Calculated properties

With HISS, we obtain for H_O (one H in an O vacancy) in amorphous In$_{2}$O$_{3}$, modelled in 150-atom cells (remark: a learned potential made the glass; not checked against measurements; only 5 of 12 sites gave a value; in r2SCAN it would probably ionise first at some sites) a σ of the lowest single-hop energy barrier over sites, metal-bound H → hydroxyl, charge +1 of 0.25 eV.

With r²SCAN, we obtain for a Ga atom (bonded to 4 O; to 5 O without the defect; 1.98 Å from the defect) at an O vacancy (charge +2; the missing O was bonded to 4 Ga; nearest metals Ga at 2.0 Å, Ga at 2.1 Å, Ga at 2.3 Å, Ga at 2.4 Å and Ga at 3.6 Å) in amorphous Ga-Zn oxide (Ga:Zn = 5:1) (remark: not checked against measurements; a learned potential made the glass; without the cell's charged background, about 0.2 eV higher per unit of positive charge; with the core hole its sign may differ) a Ga 1s binding energy shift in the initial-state approximation, relative to the Ga mean in the pristine film of 0.28 eV and a defect-induced initial-state shift in the Ga 1s binding energy of the same atom of 0.43 eV.

With HSE06, we obtain for a nearest-neighbor Y$_{\mathrm{Al}}$–Y$_{\mathrm{Al}}$ pair in wurtzite aluminum nitride in No. 186 (charge -1, spin 1/2, about Cs symmetry, nucleus: Al with 4 N at 1.85 to 1.90 Å, 3.18 Å from the atom with the most spin, mean of 2 alike) a ²⁷Al quadrupolar coupling constant of -2.71 MHz, an EFG asymmetry (V$_{xx}$ − V$_{yy}$)/V$_{zz}$ of 0.39, a N↑ − N↓ in the atom's Voronoi cell of 0.005 electrons, a spin-up minus spin-down s occupation in the atom's PAW sphere of 0.002 electrons and an atomic p spin population ρ$_{p}$ (PAW sphere) of 0.001 electrons.

Calculations on B bound to the Al vacancy in ScAl in No. 221 (8 Sc and 6 Al around the boron atom) with r²SCAN yield a lowest of the three local vibrational mode energies of B (host atoms fixed) of 30 meV, a B LVM energy (middle of 3 modes, fixed host) of 30 meV and an energy of the highest of the three local vibrational modes of B in a frozen host lattice of 30 meV.

Calculations on the point defect S$_{\mathrm{i}}$ in rhodium silicide in No. 62 (in equilibrium with S$_{2}$ at 1 bar, compound phases excluded) with r²SCAN (remark: not checked against measurements) yield a log10 of the equilibrium concentration of dissolved S in atoms per host atom at 100 °C of -47.0, a log10 of the equilibrium concentration of dissolved S in atoms per host atom at 400 °C of -28.6 and a log10 of the equilibrium concentration of dissolved S in atoms per host atom at 800 °C of -20.0.

Calculations on Zn on Al's site near the interface of amorphous Al2O3 on amorphous InGaZnO4 (5.0 Å into the amorphous Al2O3 from interface 1, at a site bonded to 5 O) with HSE06 (remark: one site in one model) yield a total spin magnetization in charge state 0 of 1 μB, a nearest-neighbor distance of the Zn atom, to O, charge state 0 of 1.922 angstrom, a partial charge of the zinc atom from intrinsic atomic orbitals, charge state 0 of 1.57 e and a maximum on-site spin moment from Hirshfeld partitioning, on O, charge state 0 of 0.77 μB.

Calculations on gaseous SnMe3(NiPr2) (name: (diisopropylamido)trimethyltin) with ωB97M-V//ωB97X-D3(BJ) yield a change in cation energy upon geometry optimization from the neutral structure of -0.47 eV.

With HSE06, we obtain for vanadium on the hafnium site in monoclinic hafnia in No. 14 (charge +2, spin 1/2, about C1 symmetry, nucleus: Hf with 7 O at 2.02 to 2.21 Å, 2.19 Å from the atom with the most spin) (remark: a lower, rearranged state exists) a N↑ − N↓ in the atom's Voronoi cell of -0.011 electrons, an atomic p spin population ρ$_{p}$ (PAW sphere) of -0.001 electrons and a d-orbital spin population in the atom's PAW sphere of -0.011 electrons.

Calculations on interstitial carbon diffusion in pentatitanium trisilicide in No. 193 with RPBE on rescaled r2SCAN geometries (remark: not checked against measurements; a lower path may have been missed) yield a classical energy barrier to three-dimensional migration (no ZPE) of 3.60 eV and a migration energy E$_{m}$ for three-dimensional diffusion including r2SCAN ZPE of 3.58 eV.

Calculations on the point defect Cr$_{\mathrm{i}}$ in BiSbTe$_{3}$ in No. 10 (ordered alloy) with DD-RSH-CAM (remark: an unsure finite-size correction; a lower state may be missing; spin-orbit coupling matters here, and is left out; less sure for a partly filled d or f shell; a charge may not be stable; this method missed its lab check) yield an E(2+/1+) - E$_{VBM}$ of 0.28 eV and an E$_{CBM}$ - E(2+/1+) of 0.19 eV.

With r²SCAN, we obtain for zinc diffusion along the (10$\bar{1}$3)[1$\bar{2}$10] symmetric tilt grain boundary in hexagonal close-packed ruthenium (remark: this method missed its lab check) an E$_{segr}$ vs the solute in its ground-state site in bulk Ru (<0 = bound) of -0.65 eV.

With r2SCAN on r2SCAN+rVV10 geometries, we obtain for a free-standing Hf$_{0.5}$Zr$_{0.5}$O$_{2}$ slab (parent phase: polar orthorhombic Pca21, orientation: (101), cation layers: 8) (c as the polar axis, Hf layers alternating with Zr layers, 37 Å² surface cell with 1 H⁺ bound to the negative side and 1 NH$_{2}$⁻ to the positive side) (remark: not checked against measurements; the bare film is only metastable) a reaction energy relative to the bare film per pair of charges added to the surfaces, with uptake of NH$_{3}$ (negative if favorable) of -2.491 eV.

Calculations on thermal ALD of CoSi2 on Co/Si-terminated CoSi2(110) from Co(Me-amd)2, then SiH3N(CH3)2 (doses: 10 Pa for 2 s then 100 Pa for 10 s, with 5 s purges, Me-amd: N,N'-dimethylacetamidinate) with a mean-field microkinetic model on rev-vdW-DF2 (worse than guessing on published processes) (remark: this model missed its lab check; the model has no sink for the precursor's carbon, so any that stays limits growth; no growth of CoSi2, with solid C favoured; that may be false, as this functional puts deposition too far uphill) yield a net growth per cycle (GPC) of Co at 200 °C of 0.00 atoms/nm², a net growth per cycle (GPC) of Si at 200 °C of 0.00 atoms/nm², a net growth per cycle (GPC) of Co at 300 °C of 0.00 atoms/nm², a net growth per cycle (GPC) of Si at 300 °C of 0.0086 atoms/nm², a net growth per cycle (GPC) of Co at 400 °C of 0.00 atoms/nm² and a net growth per cycle (GPC) of Si at 400 °C of 0.00 atoms/nm².

With r²SCAN, we obtain for the (101) face of zirconium dioxide in No. 137 (tetragonal structure, 17.8 Å slab, cut between atomic planes 1.17 Å apart, with O outermost on both sides, reconstructed in a cell of 3.60 × 12.70 Å, for the Zr atom 0.89 Å below the outermost atom) a QTAIM atomic charge of 2.65 e and a shortest Zr-O interatomic distance of 2.032 angstrom.

With ωB97M-V/SMD//B3LYP-D4, we obtain for the first intermediate in the aqueous cleavage of the Si-Si bond of SiH2-Si on an edge of a ten-atom cage cut from silicon and capped with H, as on a (100) face (a cluster model of silicon) by HF (3 further explicit waters, etchant at 1 mol/L, associative path; at this point: adduct) a Wiberg index of the scissile Si–Si bond to the leaving group of 0.79, an IAO charge on the central Si atom of 0.57 e, a net atomic charge of the leaving Si from IAO population analysis of -0.09 e and a Wiberg bond index of the newly formed Si–F bond of 0.29.

With LDA, we obtain for zb-ZnO with 4.17% S on the anion sublattice (Zn$_{48}$O$_{46}$S$_{2}$ supercell, zero stress) (remark: not checked against measurements) an a-axis lattice constant of 4.522 angstrom.